Computed values

Crystal; System; Method; Result
the product complex of the gas-phase ligand exchange SiBr4 + Al(CH3)3 → SiBr3CH3 + Al(CH3)2Br; singlet; ωB97X-D3(BJ); "d(Al–Br) for the bond formed by the reaction 2.30 Å; Mayer bond order of the new Al–Br bond made by the reaction 1.01"
the product complex of the gas-phase ligand exchange TaBr5 + Al(C2H5)3 → Ta(C2H5)Br4 + Al(C2H5)2Br; singlet; ωB97X-D3(BJ); "d(Al–Br) for the bond formed by the reaction 2.43 Å; Mayer bond order of the new Al–Br bond made by the reaction 0.61"
product complex for the gas-phase ligand-exchange reaction MoBr4 + AlH(CH3)2 → MoHBr3 + Al(CH3)2Br; on the triplet surface; ωB97X-D3(BJ); "d(Al–Br) for the bond formed by the reaction 2.41 Å; Mayer bond order of the new Al–Br bond made by the reaction 0.64"
gaseous AlBr2; -; PBE0-D3(BJ); "R(Al-Br), central atom-ligand 2.262 Å; intrinsic atomic orbital (IAO) charge of the central Al atom 0.57 e; atoms-in-molecules (AIM) charge of the central Al atom 1.55 e"
transition structure for formation of BBr2Cl and AlBrCl2 via gas-phase ligand exchange of BBr3 with AlCl3; singlet pathway, elementary step 2 of 2; ωB97X-D3(BJ); "d(Al–Br) for the bond formed by the reaction 2.29 Å; Mayer bond order of the new Al–Br bond made by the reaction 0.99"
reactant complex of the gas-phase ligand exchange MoO2Br2 + Al(N(CH3)2)3 → MoO2(N(CH3)2)Br + Al(N(CH3)2)2Br; multiplicity = 1; ωB97X-D3(BJ); "d(Al–Br) for the bond formed by the reaction 4.75 Å; Mayer bond order of the new Al–Br bond made by the reaction 0.00"